First-principles data

Q: What does rev-vdW-DF2 give for Sc(CH3NCH2)(N(CH3)2)2 adsorbed on Sc/Si-terminated ScSi(010) (axes c < a < b) (remark: the program warned about an electronic state)?
A: The shortest bond from adsorbate Sc to surface Si is 2.62 Å, the shortest bond from adsorbate Sc to surface Sc is 3.19 Å, the shortest bond from adsorbate C to surface Sc is 2.41 Å, the shortest bond from adsorbate N to surface Sc is 2.22 Å, the Sc-C bond length within the adsorbate is 2.29 Å and the longest Sc-N bond length within the adsorbate is 2.23 Å.